Formula & Symmetry & Theory & Remark & Result \\
\hline
PtP2H2 & #61 & r2SCAN+rVV10 & - & formation energy -0.39 eV/atom \\
NbSb & P-6m2 & r2SCAN & - & volume 21.2 Å³/atom \\
Pd5TlSe & P4/mmm & r2SCAN+rVV10 & - & volume 16.8 Å³/atom \\
3R-copper indium oxide & - & an optimally tuned hybrid with spin-orbit coupling & - & calculated band gap 2.30 eV \\
LuPtSi & #62 & r2SCAN & - & share of sunlight that a flat surface absorbs 48 %; plasmonic quality −ε1/ε2 at 633 nm 0.00; reflectance at 633 nm 43 %; transmittance of daylight through a film 10 nm thick 33 % \\
Tl2SiS3 & #2 & r2SCAN & - & formation energy -0.70 eV/atom \\
KCO2(NO3) & #1 & r2SCAN & without LO-TO splitting & highest zone-center phonon 2381 cm-1 \\
BaSmO(BO3) & P-6m2 & PBEsol & - & largest longitudinal piezoelectric stress coefficient 2.30 C/m²; largest longitudinal piezoelectric strain coefficient 26.5 pC/N; largest longitudinal piezoelectric voltage coefficient 58.7 mV m/N; largest piezoelectric shear coefficient 53.0 pC/N; hydrostatic piezoelectric coefficient 0.0 pC/N; largest coupling of a longitudinal thickness vibration 8.9 % \\